Simulation summary

bare AlN(10-10) surface, N atom (in C4H13N2Si; bonded to 2 C and Si) of reacted SiH(NMe2)3 (split into C4H13N2Si (on Al and N) and C2H6N (on Al)), coverage 1.08 × 10¹⁴ cm⁻²; HSE06 ΔSCF on r²SCAN+rVV10 geometries (remark: its lab check passed, but had no case like this; other products may be lower); core-level N 1s binding energy (from the vacuum level of the adsorbate-free surface, calibrated to one measured line) 403.53 eV; core-level N 1s binding-energy shift (relative to the substrate's own line) 2.40 eV
pristine Ru(0001), O atom (in C3NiO3; bonded to C; O-C 1.17 Å; one of 2 alike) of the adsorbed product of the step Ni(CO)4 → Ni(CO)3* + CO*, coverage 0.99 × 10¹⁴ cm⁻²; RPBE ΔSCF on r²SCAN+rVV10 geometries (remark: not checked against measurements; the product may have lower forms); core-level O 1s binding-energy shift (relative to O bonded to C in gaseous Ni(CO)4, after adding the adsorbate-free surface's work function) -3.96 eV
zinc-blende GaP [F-43m], interstitial P, in its lowest form at each charge; DFT-r2SCAN (remark: not checked against measurements); transition level above valence band (0/-1) 0.96 eV; pressure coefficient of the transition level's height above the valence band (0/-1) 3 meV/GPa; pressure coefficient of the transition level's depth below the conduction band (0/-1) -22 meV/GPa
6-layer stack of H-MoTe2 in AbA BcB CaC AbA BcB CaC stacking, stacking listed bottom to top, anions in uppercase; optB86b-vdW (remark: not checked against measurements); spacing between the facing atomic planes of layers 1 and 2 (from the bottom) 3.446 Å; spacing between the facing atomic planes of layers 2 and 3 (from the bottom) 3.450 Å; spacing between the facing atomic planes of layers 3 and 4 (from the bottom) 3.451 Å; spacing between the facing atomic planes of layers 4 and 5 (from the bottom) 3.450 Å; spacing between the facing atomic planes of layers 5 and 6 (from the bottom) 3.448 Å
α-elemental magnesium, r²SCAN geometry; DFT-HSE06; product ρλ of resistivity and mean free path (constant mean free path, along a) 10.7 ×10⁻¹⁶ Ω m²; product ρλ of resistivity and mean free path (constant mean free path, along c) 9.33 ×10⁻¹⁶ Ω m²; product ρλ of resistivity and mean free path (constant mean free path, from the conductivity's mean over directions) 10.2 ×10⁻¹⁶ Ω m²
C2H6(ads) → 2 CH3(ads) on CoAl(110) with Al/Co termination; harmonic transition-state theory on r²SCAN+rVV10//rev-vdW-DF2 (remark: the same calculation in rev-vdW-DF2 missed its lab check on barriers; only an estimate, as no saddle converged; the slab's lower magnetic state isn't used); log10 of the forward rate constant in s⁻¹ (200 °C) -11.7; log10 of the forward rate constant in s⁻¹ (300 °C) -7.7; log10 of the forward rate constant in s⁻¹ (400 °C) -4.9; log10 of the backward rate constant in s⁻¹ (300 °C, per site at unit coverages) -11.4; log10 of the reaction probability per collision from the gas (300 °C) -19.6
gaseous TiHI3; PBE0-D3(BJ); dipole moment 0.48 D; HOMO energy -7.87 eV; calculated HOMO-LUMO gap 4.47 eV; zero-point energy 22.6 kJ/mol; standard entropy at 298 K 386 J/(mol K); harmonic wavenumber of the strongest infrared band 321 cm-1
α-cristobalite SiO2(101) (4.9 single silanols per nm²) with adsorbed GeF4, non-dissociative adsorption, θ = 0.61 nm⁻²; r²SCAN+rVV10 (remark: at best metastable, as a reacted form is lower in r2SCAN+rVV10); deformation energy of the surface 0.19 eV; deformation energy of the adsorbate 0.57 eV; interaction energy of the deformed adsorbate and surface -1.40 eV; nonlocal dispersion term of the adsorption energy -0.17 eV; zero-point energy change on adsorption 0.03 eV; highest harmonic wavenumber of the adsorbate 763 cm-1
O vacancy occupied by two H in amorphous In2O3; HSE06 (relaxed in HSE06) (remark: a learned potential made the glass; not checked against measurements; the RPA puts such levels lower in energy); standard deviation over sites of the transition level (+2/0) 0.25 eV
gaseous CH2SiMe3⁻, singlet, anion of: trimethylsilylmethyl radical; ωB97X-D3(BJ); Hirshfeld charge on the CH2 group -0.61 e; Hirshfeld charge on the Si atom 0.25 e; least positive Hirshfeld charge on one CH3 group -0.23 e; most positive Hirshfeld charge on one CH3 group -0.20 e
amorphous InGaZnO4 with a low mass density of 5.53 g cm⁻³, In atom (bonded to 6 O; to 5 O without the defect; 3.63 Å from the defect) at an O vacancy (charge 0; the missing O was bonded to 1 In, 2 Ga and 1 Zn; nearest metals Ga at 1.7 Å, Zn at 1.8 Å, In at 2.4 Å, Ga at 2.5 Å and Ga at 3.4 Å); LAK on r²SCAN geometries (remark: such values missed their lab check, which had only other elements; a learned potential made the glass); quadrupole coupling C_Q of ¹¹⁵In 190 MHz
aqueous Cl⁻, singlet; ωB97M-V/SMD//B3LYP-D4 with 12 explicit outer waters; mean total intrinsic atomic orbital charge on the outer waters -0.26 e
Si vacancy with added H near the interface of SiO2 on the polar faces of 4H-SiC, 3.2 Å inside 4H-SiC from interface 1, SiO2/4H-SiC on the (0001) Si face; DFT-HSE06 (remark: one site in one model; the defect moves or rebonds away from this site; not checked against measurements); passivation reaction energy (negative if exothermic) exchanging atoms with H2 molecules (Fermi level at mid-gap of 4H-SiC) -1.36 eV
Mo(110), with half a layer of O in threefold hollows (2×1), Zn atom (bonded to 2 C, and to 3 Mo of the surface) of intact adsorbed ZnEt2, coverage 0.89 per nm²; r²SCAN on r²SCAN+rVV10 geometries (remark: at best metastable, as a reacted form is lower); Bader charge of Zn (ground state) 0.59 e; Bader charge of Zn (with the core hole, counting its charge) 0.95 e; adsorbate's gain of Bader electrons with the core hole (which overstates the charge transfer) 0.73
free-standing (111) slab of polar orthorhombic (Pca21) HfO2 with 3 cation layers, polarization along c, per 45 Å² cell: 4 H2O on each side, 1 H⁺ removed from the positive side and added to the negative side; HSE06 on r²SCAN+rVV10 geometries (remark: not checked against measurements; some molecules are loosely bound and turn easily; sensitive to the arrangement of H); vacuum level at the polarization's positive face minus that at its negative face 0.92 eV; change in ionisation energy from the bare film (from the bulk band edge, mean of both faces) -1.63 eV
gas-phase dissociative electron attachment e⁻ + CH2=CMeCOOMe → CH3C(CH2)CO2⁻ + CH3, parent molecule: methyl methacrylate; r²SCAN-D4//ωB97X-D3(BJ) (remark: not checked against measurements); thermochemical threshold energy at 0 K 0.15 eV
wurtzite-type Al0.67Sc0.33N containing Ti at 12.5% of cation sites and charge-balancing cation vacancies at 4.17% of cation sites, fully relaxed, single Al24Sc16Ti6N48 SQS; r²SCAN+rVV10; volume per cation site 23.16 Å³; c/a ratio 1.430; mean internal parameter u 0.4238
elementary step Ti(NH3)Br2* → TiBr2* + NH3* on TiN(100) with mixed N/Ti termination; RPBE//rev-vdW-DF2; activation barrier from the adsorbed reactant 0.34 eV
Mg in place of Al paired with Hf in place of Al at the 180° domain wall on (10-10) in wurtzite AlN, the zigzag inversion boundary IDB*, charge 0, defect at (0.333, 0.667, 0) and (-0.667, -0.333, 0) of the non-polar parent's cell, one defect per 93 Å² of wall; LDA on r²SCAN+rVV10 geometries (remark: not checked against measurements); binding energy to the wall (positive if they attract) 0.083 eV; size of its energy difference between the two domains 0.000 eV
cubic copper [Fm-3m], interstitial N (N_i) diffusion; RPBE + harmonic transition-state theory on rescaled r²SCAN geometries and vibrations (remark: the same calculation in r2SCAN missed its lab check on diffusivities); log10 of the diffusivity in m²/s (100 °C) -18.1; log10 of the diffusivity in m²/s (400 °C) -12.5; log10 of the diffusivity in m²/s (800 °C) -9.9; activation energy of diffusion (Arrhenius slope at 400 °C) 0.93 eV; log10 of the diffusion prefactor D0 in m²/s (400 °C) -5.5
O-site N dopant in amorphous InGaZnO (In/Ga/Zn = 1/1/2), O site, original bond lengths 1.90 Å (Ga), 2.08 Å (Zn), 2.09 Å (In), 2.25 Å (Zn); HISS (remark: a learned potential made the glass; not checked against measurements, and a related check on crystals missed; a single hole may be bound too weakly; one site in one model); transition level below conduction band (+1/0) 1.86 eV; transition level below conduction band (0/-1) 1.98 eV; transition level above valence band (+1/0) 1.50 eV; transition level above valence band (0/-1) 1.39 eV
4H-carborundum [P63mc], Pt_i, M_tot = 0 μ_B at q = +2, M_tot = 1 μ_B at q = +1; DFT-HSE06; mass-weighted displacement ΔQ between the charge states (+2/+1) 3.16 amu^½ Å; largest displacement of an atom between the charge states (+2/+1) 0.39 Å
β-Si3N4(10-10) with 4.5 surface NH2 and 4.5 surface NH species per square nanometre, reaction N-H* + HfCl4 → N-HfCl3* + HCl (first ligand exchange), 1.32 nm² supercell; RPBE//r²SCAN+rVV10 (remark: r2SCAN+rVV10 missed its lab check on barriers); activation barrier (from the adsorbed state) 0.51 eV; transition-state energy (relative to the separated reactants) -0.29 eV; reverse barrier (from the adsorbed products) 0.18 eV; overall barrier (largest rise from any state to a later one, desorption included) 1.22 eV
polar o-ZrO2 with 6.25% of the cations replaced by Ti, (111)-oriented film at +2% epitaxial strain, biaxial, one Zr30Ti2O64 special quasirandom structure, uniform switching through the t-phase; DFT-r2SCAN (remark: the same calculation in r2SCAN+rVV10 missed its lab check; real films switch at far lower fields); intrinsic coercive field from the path's steepest slope (forward) 8.0 MV/cm; intrinsic coercive field from the path's steepest slope (backward) 7.0 MV/cm
gaseous InCl3(AsH3), name: (arsine)trichloroindium; CCSD(T)//ωB97X-D3(BJ) (remark: not checked against measurements; DFT may falsely share the charge between the ion's pieces); adiabatic ionization energy (the cation is in loosely held pieces) 9.61 eV
aqueous reaction Si(NHSiH3)(OSiH3)(OH)-NHSiH3 + H2O (Si-N bond cleavage, silicon oxynitride cluster model), in neat water with 3 additional explicit waters, associative route; B3LYP-D4/C-PCM (remark: this method missed its lab check; ωB97M-V's Si-N barriers are far below those from measured etch rates); Gibbs energy rise at 25 °C (between the two points that set ωB97M-V's barrier) 92.5 kJ/mol
aqueous cleavage of the Ge-Ge bond of GeH2(GeH3)-GeH3 (a cluster model of germanium) by water (helped by ethylenediamine), 3 additional explicit water molecules, 1 M etchant, direct pathway without adduct formation; ωB97M-V/C-PCM//B3LYP-D4 (remark: this method missed its lab check; the change with temperature is unreliable; ωB97M-V's barriers for Ge and SiGe are far above those from measured etch rates); log10 of the Eyring rate per bond in s⁻¹ (80 °C, 1 mol/L of etchant) -8.1
the gas-phase dissociative ionization e⁻ + MoO2Br → MoO2⁺ + Br + 2 e⁻; B2GP-PLYP-D3(BJ)//ωB97X-D3(BJ) (remark: not checked against measurements; spin-contaminated); thermochemical threshold energy at 0 K 12.66 eV
amorphous In-Ga-Zn oxide (In:Ga:Zn = 2:1:2), O atom (bonded to 2 In, 1 Ga and 1 Zn at 1.86 to 2.35 Å), defect-free, quenched sample 4; DFT-r2SCAN (remark: such values missed their lab check; a learned potential made the glass); quadrupole coupling C_Q of ¹⁷O -1.74 MHz; field-gradient asymmetry η 0.64
amorphous ternary oxide containing gallium and zinc in a mole ratio of 1 to 2, Zn atom (bonded to 4 O; 2.94 Å from the defect) at an O vacancy holding one H (charge -1; as H on metal; the missing O was bonded to 4 Zn; nearest metals Zn at 1.6 Å, Zn at 1.8 Å, Zn at 1.9 Å, Zn at 2.1 Å and Zn at 2.9 Å); DFT-r2SCAN (remark: not checked against measurements; a learned potential made the glass; it may ionize in a larger cell; metals trap two of the electrons, and in HSE06 such forms are almost never as stable as charge +1; without the cell's charged background, about 0.2 eV higher per unit of positive charge; with the core hole its sign may differ); initial-state Zn 1s binding-energy shift (relative to its element's mean in the defect-free film) -0.05 eV; initial-state Zn 1s binding-energy shift (relative to the same atom without the defect) 0.11 eV
sulfur adatom on a clean cobalt (0001) surface, coverage of 1.19 × 10¹⁴ cm⁻²; r²SCAN+rVV10; deformation energy of the surface 0.12 eV; interaction energy of the deformed adsorbate and surface -5.40 eV; nonlocal dispersion term of the adsorption energy -0.19 eV; zero-point energy change on adsorption 0.04 eV; highest harmonic wavenumber of the adsorbate 402 cm-1
tetragonal hafnium(IV) silicate [I41/amd], Y_Hf, ground-state configuration in each charge state; DFT-HSE06 (remark: the supercell may bias an open shell's anisotropy; not checked against measurements); change in formation energy at a hydrostatic volume change of -1.5% (charge 0) 214 meV; change in formation energy at a hydrostatic volume change of +1.5% (charge 0) -214 meV; change in formation energy at -2% biaxial strain in the (001) plane (charge 0) 327 meV; change in formation energy at +2% biaxial strain in the (001) plane (charge 0) -303 meV; change in formation energy at -1% strain under uniaxial stress along [100] in the most favourable orientation (charge 0) 71 meV; change in formation energy at +1% strain under uniaxial stress along [100] in the most favourable orientation (charge 0) -80 meV